DFT results

ZnLiIrMg (F222)
functional: LDA
remark: doubtful: it includes the strain energy of another functional's geometry
mixing energy relative to MgIrZn2 and MgIrLi2 in the I4/mmm structure: -51.58 meV per atom